DFT results

PBE0-D3(BJ) gives the gas-phase reaction GaH2(CF3) → GaH(CF3) + H a d(Ga-H) to the leaving ligand in the reactant of 1.544 angstrom, a Σ(Wiberg-Mayer bond orders) to the leaving ligand of 0.94, a reciprocal of the compliance constant of the bond that breaks of 238 N/m, a Bader charge of the leaving ligand in the reactant of -0.36 e and an unrelaxed electronic dissociation energy of 340 kJ mol⁻¹.